Simulation summary

Within HSE06 on r2SCAN geometries, an In atom (bonded to 5 O; 3.17 Å from the defect) at interstitial H (charge -1; as H on metal; nearest metals Zn at 1.7 Å, Zn at 1.8 Å, In at 2.2 Å, Zn at 2.5 Å and In at 3.2 Å) in amorphous InGaZnO4 (remark: such values missed their lab check, which had only other elements; a learned potential made the glass; usually not the lowest form at this charge) is found to have a ¹¹⁵In quadrupole coupling C_Q (eQV_zz/h) of -177 MHz.
An In atom (bonded to 6 O; 3.51 Å from the defect) at an O vacancy (charge 0; the missing O was bonded to 1 In and 2 Ga; nearest metals Ga at 1.5 Å, Ga at 1.6 Å, In at 2.7 Å, Zn at 3.3 Å and In at 3.5 Å) in amorphous multicomponent oxide with In, Ga and Zn cations in a mole ratio of 1:3:2 was studied in HSE06 on r2SCAN geometries (remark: such values missed their lab check, which had only other elements; a learned potential made the glass), where its ¹¹⁵In quadrupole coupling C_Q (eQV_zz/h) equals 98 MHz.